DFT results

crystal & space group & method & remark & net magnetization [Bohr magnetons per atom] \\
\hline
Rh$_4$GeO$_8$ & #216 & hybrid DFT (HSE06) & - & 0.0 \\
Nd$_3$Ge$_2$Si$_4$N$_{11}$ & #100 & DFT (r2SCAN) & 4f moments left out & 0.0 \\
PdBa$_2$O$_2$Cl$_2$ & #139 & r2SCAN+rVV10 & - & 0.0 \\
ZrBr3 & Fddd & r2SCAN+rVV10 & - & 0.0 \\
TaZr$_2$C$_3$ & #71 & DFT (r2SCAN) & - & 0.0 \\
W$_2$KCs$_3$O$_8$ & #164 & r2SCAN+U & - & 0.0 \\
TlTi2CO2 & P63/mmc & DFT (r2SCAN) & - & 0.0 \\
MnHfAs$_2$ & #156 & DFT (r2SCAN) & - & 0.0 \\
CuNa$_7$Si$_8$O$_8$N$_8$ & #1 & r2SCAN+rVV10 & - & 0.0 \\
TcTa$_{16}$Ba$_7$O$_{48}$ & #8 & DFT (r2SCAN) & the magnetic order is undecided & 0.0 \\
Zr$_3$SiC$_2$ & #194 & DFT (r2SCAN) & - & 0.0 \\
V$_3$Ca$_5$LiO$_9$ & #1 & hybrid DFT (HSE06) & - & 0.1 \\
AgSbSeS & Pnma & r2SCAN+D4 & - & 0.0 \\
Ta$_{24}$BeBa$_5$O$_{66}$ & #5 & DFT (r2SCAN) & - & 0.0 \\
Zn$_2$NH$_2$F$_3$ & #63 & DFT (r2SCAN) & - & 0.0 \\
Ti$_3$Zn$_2$O$_8$ & #36 & DFT (r2SCAN) & - & 0.0 \\
IrV$_4$ & #87 & DFT (r2SCAN) & - & 0.0 \\
Nb$_3$KO$_8$ & #63 & hybrid DFT (HSE06) & - & 0.0 \\
Sn$_3$Tl$_5$La$_2$ & #65 & DFT (r2SCAN) & - & 0.0 \\
VNb$_{11}$B$_{23}$H & #1 & DFT (r2SCAN) & - & 0.0 \\
Cu3Ge & I4/mmm & DFT (r2SCAN) & - & 0.0 \\
Nb$_2$BaO$_4$ & #19 & DFT (r2SCAN) & - & 0.0 \\
AlCuNbSi & #47 & DFT (r2SCAN) & - & 0.0 \\
YNiIn2 & I4mm & DFT-PBEsol & - & 0.0 \\
Sc$_2$CI & #194 & DFT (r2SCAN) & - & 0.0 \\
Ga$_2$AgKO$_4$ & #7 & hybrid DFT (HSE06) & - & 0.0 \\
Be$_7$Cu$_{16}$PbSrSi$_7$Te$_{32}$ & #111 & HSEsol & - & 0.0 \\
Cu$_2$La$_2$Ge$_3$ & #63 & DFT (r2SCAN) & - & 0.0 \\
Zn$_2$Ge$_3$O$_8$ & #31 & DFT (r2SCAN) & - & 0.0 \\
SnAg$_2$F$_6$ & #162 & r2SCAN+rVV10 & - & 0.0 \\
WLiCsS$_4$ & #82 & HSE06+D3 & - & 0.0 \\
Mg2AlB5 & R-3m & DFT (r2SCAN) & - & 0.0 \\